Within r2SCAN+D3(BJ), Bi substituting for S in Ag2HgSnS2Te2 (C2) (1 in 8) (remark: doubtful: it includes the strain energy of another functional's geometry) is found to have a substitution energy of 1.50 eV.
Within DFT-PBEsol, copper substituting for gold in LaAu2Ge2 (I4/mmm, No. 139) (1 in 10) is found to have a substitution energy of 0.15 eV.
Within DFT (r2SCAN), Tl substituting for Cs in Cs2Hg3I8 (P1) (1 in 4) is found to have a substitution energy of 2.27 eV.
Within r2SCAN+SOC, rhodium substituting for titanium in Ti3Sn (Pm-3m, No. 221) (1 in 24) is found to have a substitution energy of -0.26 eV.
Bromine substituting for sulfur in CuAu-ordered CuInS2 (P-4m2, No. 115) (1 in 16) was studied in DFT (LDA) (remark: doubtful: it includes the strain energy of another functional's geometry), where its substitution energy equals 1.00 eV.
Platinum substituting for thallium in TlBiSSe (R3m, No. 160) (1 in 7) was studied in PET-OMAD-S (machine-learned potential), where its substitution energy equals 1.61 eV.
Scandium substituting for zirconium (site 1 of 2) in ordered Hf0.5Zr0.375Ti0.125 (Pmn21, No. 31) (1 in 12) was studied in DFT (r2SCAN), where its substitution energy equals -0.07 eV.
Ag substituting for Al in purple plague (AuAl2) (Fm-3m) (1 in 32) was studied in PET-OMat-S (machine-learned potential), where its substitution energy equals 0.80 eV.
Within DFT (r2SCAN), germanium substituting for oxygen in 2H-ScCuO2 (P63/mmc, No. 194) (1 in 16) is found to have a substitution energy of 7.42 eV.
Within hybrid DFT (HSE06), Ca substituting for Ba in BaCuAs (P213) (1 in 16) is found to have a substitution energy of 0.32 eV.
Within OFR2, tungsten substituting for copper in CuBC4N4 (P-43m, No. 215) (1 in 4) (remark: doubtful: it includes the strain energy of another functional's geometry) is found to have a substitution energy of 3.25 eV.
Within PET-OMAD-S (machine-learned potential), sodium substituting for lithium in LiZrPdAl (F-43m, No. 216) (1 in 8) is found to have a substitution energy of 1.57 eV.
Within r2SCAN+SOC, selenium substituting for antimony in Ga4NP2Sb (Pmm2, No. 25) (1 in 4) is found to have a substitution energy of -1.25 eV.
Within optB88-vdW, Pt substituting for Ta in Ta2Si (I4/mcm) (1 in 16) (remark: doubtful: it includes the strain energy of another functional's geometry) is found to have a substitution energy of 0.35 eV.
Within DFT (r2SCAN), zinc substituting for nickel in L10 NiPt (P4/mmm, No. 123) (1 in 16) is found to have a substitution energy of -0.87 eV.
Within DFT (r2SCAN), Fe substituting for Sn in SrSnO3 (Imma) (1 in 6) is found to have a substitution energy of 1.91 eV.
Bromine substituting for tellurium (site 1 of 3) in Ga8Te3Se4S (P1, No. 1) (1 in 6) was studied in r2SCAN+D3(BJ) (remark: doubtful: it includes the strain energy of another functional's geometry), where its substitution energy equals 0.50 eV.
Se substituting for Te (6-fold site) in a sheet of As4S3Te3 (1 in 6) was studied in MACE-MPA-0 (machine-learned potential), where its substitution energy equals -0.27 eV.
Within DFT (r2SCAN), sodium substituting for silicon (6-fold site) in Pt2Si3 (P63/mmc, No. 194) (1 in 18) is found to have a substitution energy of -0.06 eV.
Within hybrid DFT (HSE06), copper substituting for palladium (site 3 of 7) in Fe3Pd13 (Amm2, No. 38) (1 in 26) (remark: doubtful: it includes the strain energy of another functional's geometry) is found to have a substitution energy of 0.11 eV.
Within MACE-MPA-0 (machine-learned potential), Fe substituting for Co in TiCoSi (P-62m) (1 in 9) is found to have a substitution energy of 0.10 eV.
Within DFT-PBEsol, germanium substituting for silicon (4-fold site) in La2Pt4AlSi3 (C222, No. 21) (1 in 9) is found to have a substitution energy of 0.29 eV.
Within r2SCAN+SOC, Lu substituting for Ti (8-fold site) in Ti5Si3 (P63/mcm) (1 in 20) is found to have a substitution energy of 1.63 eV.
Cadmium substituting for gold in Ti2VAu (P4/mmm, No. 123) (1 in 8) was studied in SevenNet-0 (machine-learned potential), where its substitution energy equals 1.02 eV.
Within PET-MAD-S 1.6+D3(BJ) (machine-learned potential), Ga substituting for Hg (site 3 of 3) in CdHg3ZnS5 (Cm) (1 in 9) is found to have a substitution energy of -1.29 eV.
Within DFT-PBEsol, cadmium substituting for manganese (site 2 of 2) in CaMn2SnO6 (R3, No. 146) (1 in 8) (remark: doubtful: two programs disagree under PBEsol) is found to have a substitution energy of 0.81 eV.
Bismuth substituting for silicon (site 2 of 5) in Si4C (Imm2, No. 44) (1 in 40) was studied in r2SCAN+SOC (remark: doubtful: it includes the strain energy of another functional's geometry), where its substitution energy equals 3.47 eV.
Cd substituting for In in InAl4P2As3 (I-4m2) (1 in 5) was studied in SevenNet-0 (machine-learned potential), where its substitution energy equals 0.18 eV.
Aluminum substituting for tin (site 6 of 8) in Au5Cu3Sn8 (P3m1, No. 156) (1 in 24) was studied in r2SCAN+SOC (remark: doubtful: it includes the strain energy of another functional's geometry), where its substitution energy equals -0.13 eV.
Palladium substituting for silicon in Zr2Si (I4/mcm, No. 140) (1 in 8) was studied in DFT-PBEsol, where its substitution energy equals 1.53 eV.
Within optB88-vdW, yttrium substituting for scandium (15-fold site) in Sc5Si3 (P63/mcm, No. 193) (1 in 30) (remark: doubtful: it includes the strain energy of another functional's geometry) is found to have a substitution energy of 0.14 eV.
Within DFT-PBEsol, Al substituting for Sn (6-fold site) in SrRuSn3 (I4mm) (1 in 15) is found to have a substitution energy of 0.20 eV.